Calculated properties

PBE0-D3(BJ)//ωB97X-D3(BJ) predicts that the reactant complex of the gas-phase insertion In(CH3)3 + SiH2 → In(SiH2CH3)(CH3)2 (singlet) (remark: not checked against measurements) has a H(298 K) − ΣH(free reactants, 298 K) of -44.6 kJ/mol.
ωB97M-V//ωB97X-D3(BJ) gives the reactant complex of the gas-phase reaction Mo(cyclo[CH2CHCHCHCHCHCH])(CO)2 + SiF(OH)(OSiH3)2 → MoH(cyclo[CH2CHCHCHCHCHCH])(OSiF(OSiH3)2)(CO)2 (singlet; second reactant: a molecular model of a silanol beside a fluoride; surface modeled: silica) (remark: not checked against measurements) a H(298 K) − ΣH(free reactants, 298 K) of -92.3 kJ/mol.
ωB97M-V//ωB97X-D3(BJ) gives the product complex of the gas-phase reaction WF6 + Si(OH)(NH2)3 → W(OSi(NH2)3)F5 + HF (singlet; second reactant: a molecular model of a silanol on nitride; surface modeled: silicon nitride) (remark: not checked against measurements) a H(298 K) − ΣH(free reactants, 298 K) of -67.7 kJ/mol.
r2SCAN-D4//ωB97X-D3(BJ) predicts that the reactant complex of the gas-phase abstraction Ir(MeCp)(cod) + OH → Ir(cyclo[CH2CH2CHCHCH2CHCHCH])(MeCp) + H2O (doublet; cod: 1,5-cyclooctadiene) (remark: not checked against measurements) has a H(298 K) − ΣH(free reactants, 298 K) of -92.8 kJ/mol.
r2SCAN-D4//ωB97X-D3(BJ) gives the reactant complex of the gas-phase reaction HfCp2Cl2 + C6H5OH → Hf(OC6H5)CpCl2 + CpH (singlet; second reactant: a molecular model of a phenolic hydroxyl; surface modeled: an oxidised carbon mask, or a resist) (remark: not checked against measurements) a H(298 K) − ΣH(free reactants, 298 K) of -32.3 kJ/mol.
PBE0-D3(BJ)//ωB97X-D3(BJ) gives the post-reaction complex for the gas-phase ligand metathesis Nb(CH3)3Cl2 + AlH3 → NbH(CH3)3Cl + AlH2Cl (singlet) (remark: not checked against measurements) a H(298 K) − ΣH(free reactants, 298 K) of -126.9 kJ/mol.
r2SCAN-D4//ωB97X-D3(BJ) predicts that the reactant complex of the gas-phase reaction Hf(CH3O)3Cp + Si(OH)2(OSiH3)2 → Hf(OSi(OH)(OSiH3)2)(CH3O)2Cp + CH3OH (singlet; second reactant: a molecular model of a geminal silanol; surface modeled: silica) (remark: not checked against measurements) has a H(298 K) − ΣH(free reactants, 298 K) of -66.9 kJ/mol.
r2SCAN-D4//ωB97X-D3(BJ) gives the entrance complex for the RuOF3 + CH3F abstraction channel of the gas-phase RuOF4 + CH3 reaction (doublet) (remark: not checked against measurements) a H(298 K) − ΣH(free reactants, 298 K) of -15.3 kJ/mol.
PW6B95-D3(BJ)//ωB97X-D3(BJ) predicts that the reactant complex of the gas-phase reaction Al(CH3)3 + Si(OCH3)(OSiH3)3 → Al(OSi(OSiH3)3)(CH3)2 + C2H6 (singlet; second reactant: a molecular model of a methoxy group; surface modeled: silica) (remark: not checked against measurements) has a H(298 K) − ΣH(free reactants, 298 K) of -82.2 kJ/mol.
r2SCAN-D4//ωB97X-D3(BJ) predicts that the product complex of the gas-phase ligand exchange BBr3 + AlCl3 → BBr2Cl + AlBrCl2 (singlet) (remark: not checked against measurements) has a H(298 K) − ΣH(free reactants, 298 K) of -41.4 kJ/mol.
PBE0-D3(BJ)//ωB97X-D3(BJ) predicts that the reactant complex of the gas-phase abstraction Ru(chd)(CO)3 + NH2 → Ru(cyclo[CH2CHCHCHCHCH])(CO)3 + NH3 (doublet; chd: 1,3-cyclohexadiene) (remark: not checked against measurements) has a H(298 K) − ΣH(free reactants, 298 K) of -5.4 kJ/mol.
ωB97M-V//ωB97X-D3(BJ) predicts that the reactant complex for MoCl5 + Si(OH)(OSiH3)3 → Mo(OSi(OSiH3)3)Cl4 + HCl in the gas phase (doublet; second reactant: a molecular model of a lone silanol; surface modeled: silica) (remark: not checked against measurements) has a H(298 K) − ΣH(free reactants, 298 K) of -72.0 kJ/mol.
PBE0-D3(BJ)//ωB97X-D3(BJ) gives the product complex of the gas-phase silylation Ni(CH2CHCH2)Cp + SiH4 → Ni(SiH3)Cp + CH3CHCH2 (singlet) (remark: not checked against measurements) a H(298 K) − ΣH(free reactants, 298 K) of -70.5 kJ/mol.
PBE0-D3(BJ)//ωB97X-D3(BJ) predicts that an intermediate of the gas-phase silylation Rh(EtCp)(chd) + SiH4 → Rh(SiH3)(chd) + EtCpH (singlet, whose only reacting bonds are the old Rh-C and the new Rh-Si; EtCpH: 1-ethylcyclopentadiene, chd: 1,3-cyclohexadiene) (remark: not checked against measurements) has a H(298 K) − ΣH(free reactants, 298 K) of -24.7 kJ/mol.
r2SCAN-D4//ωB97X-D3(BJ) predicts that the reactant complex of the gas-phase ligand exchange Al(CH3CH(CH3)O)(CH3)2 + Zn(C2H5)2 → Al(CH3CH(CH3)O)(C2H5)(CH3) + Zn(C2H5)(CH3) (singlet) (remark: not checked against measurements) has a H(298 K) − ΣH(free reactants, 298 K) of -90.4 kJ/mol.
PW6B95-D3(BJ)//ωB97X-D3(BJ) predicts that the pre-reaction complex of the gas-phase oxidative addition Pt(CH3)2(CO) + Si2H6 → Pt(SiH3)2(CH3)2(CO) (singlet) (remark: not checked against measurements) has a H(298 K) − ΣH(free reactants, 298 K) of -89.4 kJ/mol.
PBE0-D3(BJ)//ωB97X-D3(BJ) gives the reactant complex of the gas-phase oxidative addition Rh(CH2CHCH2)(CO) + CH3CH2I → Rh(CH2CHCH2)(C2H5)I(CO) (singlet) (remark: not checked against measurements) a H(298 K) − ΣH(free reactants, 298 K) of -106.8 kJ/mol.
PW6B95-D3(BJ)//ωB97X-D3(BJ) predicts that the gas-phase MoF6···AlH3 adduct formed prior to ligand exchange to MoHF5 and AlH2F (singlet) (remark: not checked against measurements) has a H(298 K) − ΣH(free reactants, 298 K) of -24.8 kJ/mol.
PBE0-D3(BJ)//ωB97X-D3(BJ) gives the entrance complex for the SnCl + SiH3Cl abstraction channel of the gas-phase SnCl2 + SiH3 reaction (doublet) (remark: not checked against measurements) a H(298 K) − ΣH(free reactants, 298 K) of -89.6 kJ/mol.
PBE0-D3(BJ)//ωB97X-D3(BJ) predicts that the gas-phase adduct of IrCl3 with SiH4 preceding the silylation step that forms Ir(SiH3)Cl2 and HCl (triplet) (remark: not checked against measurements; strong spin-orbit coupling is left out) has a H(298 K) − ΣH(free reactants, 298 K) of -117.3 kJ/mol.
r2SCAN-D4//ωB97X-D3(BJ) predicts that an intermediate in the gas-phase ligand-exchange reaction InCl3 + AlI3 → InCl2I + AlClI2 (singlet, with both the old and the new bonds) (remark: not checked against measurements) has a H(298 K) − ΣH(free reactants, 298 K) of -125.6 kJ/mol.
r2SCAN-D4//ωB97X-D3(BJ) predicts that the complex formed between SiCl3(CH2CH2CH3) and Si(OCH3)(OSiH3)3 in the gas phase before they react to yield SiCl2(OCH3)(CH2CH2CH3) and SiCl(OSiH3)3 (singlet; second reactant: a molecular model of a methoxy group; surface modeled: silica) (remark: not checked against measurements) has a H(298 K) − ΣH(free reactants, 298 K) of -22.8 kJ/mol.
PW6B95-D3(BJ)//ωB97X-D3(BJ) gives the product complex of the gas-phase silylation WH2Cp2 + SiH4 → WH2(SiH3)Cp + CpH (singlet) (remark: not checked against measurements; strong spin-orbit coupling is left out) a H(298 K) − ΣH(free reactants, 298 K) of -4.9 kJ/mol.
ωB97M-V//ωB97X-D3(BJ) predicts that the gas-phase AlH(CH3)2···AlI3 adduct formed prior to ligand exchange to Al(CH3)2I and AlHI2 (singlet) (remark: not checked against measurements) has a H(298 K) − ΣH(free reactants, 298 K) of -99.5 kJ/mol.